intermetallic Ru2PtCuAl2(010) in Cmmm, orthorhombic, 12.6 Å thick film; HISS+SOC; density of states within about 0.2 eV of the Fermi level 0.419 states/eV per atom
tin zinc oxide Sn2ZnO3 in Pmn2_1, orthorhombic, isolated sheet, 1L nanosheet; rVV10; energy of formation -1.28 eV/atom
lithium magnesium indium oxide LiMgInO3 in Imm2, orthorhombic, (010) facet, 8.6 Å thick film; r²SCAN; surface energy 1.02 J/m2
yttrium molybdenum nitride YMoN3 in Ama2, orthorhombic, (010) facet, 14.4 Å thick film; HSE; electron affinity 3.10 eV
rubidium potassium gold arsenide RbKAuAs in Ama2, orthorhombic; HSE; mean electron mass 0.33 m_e
Pb2Bi2S3Po2 in P-3m1, trigonal, substitutional Sb impurity at the Po site (Sb_Po), 1 of 8 replaced; HSE (remark: doubtful: it includes the strain energy of another functional's geometry); substitution energy 1.21 eV
intermetallic TaRuCoGa(110) in F-43m, cubic, 6.4 Å thick film; r²SCAN; net moment 0.24 μB/atom
intermetallic AuAg2 in I4/mmm, tetragonal, substitutional Pd impurity at the Ag site (Pd_Ag), 1 of 18 replaced; HSE (remark: doubtful); substitution energy -0.51 eV
rubidium lithium selenide RbLiSe in P4/nmm, tetragonal, (100) facet, 11.4 Å thick film; SCAN; electron affinity 1.53 eV
Hf2TiSSe5 in P1, triclinic; rev-vdW-DF2; volume 23.3 Å³/atom
Mo2SSe2Te in P3m1, trigonal, substitutional Bi impurity at the Te site (Bi_Te), 1 of 4 replaced; DD-RSH-CAM (remark: doubtful: a missing or small moment may come from starting with too little spin, or none); net spin moment of the cell 0.000 μB; largest spin moment on one atom 0.000 μB
Mg2Ir2Ga in P4/mbm, neutral Ga-on-Mg antisite, 40-atom cell, from the pure elements; GGA-PBEsol; defect formation energy 0.40 eV
intermetallic CaLaPdAu(110) in F-43m, cubic, 12.7 Å thick film; r²SCAN+SOC; work function 2.72 eV
Cu2O in Pn-3m, In substituting for Cu, 1 in 32; r²SCAN; substitution energy 0.16 eV
aluminum indium gallium phosphide AlInGa3P5 in Cm, monoclinic; r²SCAN+D3(BJ) (remark: doubtful); mean electron mass 0.38 m_e
BaAg3In in I4mm; SCAN+rVV10; density of states within about 0.4 eV of the Fermi level 0.450 states/eV per atom
TlNiGaF6 in P312; BEEF-vdW; largest spin moment on one atom 1.695 μB
intermetallic NbRu5(100) in Cmmm, orthorhombic, 3.8 Å thick film; optB86b-vdW (remark: doubtful: it includes the strain energy of another functional's geometry); surface energy 3.16 J/m2
Y4SiAs2Se(100) in I-4m2, tetragonal, 8.6 Å thick film; r²SCAN; surface energy 0.74 J/m2
rubidium lithium mercury fluoride RbLiHgF6 in P312, trigonal, neutral F self-interstitial (F_i), cell size N_atoms = 27; MS-B86bl; density of states within about 0.4 eV of the Fermi level 0.413 states/eV per atom
copper zirconium fluoride CuZrF6 in C2/m, monoclinic, (100) facet, 8.6 Å thick film; HSE; ionization energy 9.58 eV
lanthanum yttrium sulfide LaYS3 in P2_1/m, monoclinic; HSE; volume 25.0 Å³/atom
IrAsTe in P21/c, (100) surface, 12.4 Å film; HSE; electron affinity 4.21 eV
lithium calcium antimonide Li4CaSb2 in R-3m, rhombohedral, (11-20) facet, 9.3 Å thick film; r²SCAN+rVV10; electron affinity 2.76 eV